r²SCAN predicts that NaNCO (#148) (in the AgNCO lattice) (remark: doubtful: two programs disagree under PBEsol) has a mean distance from the Na site to its 2 nearest neighbours of 2.326 Å.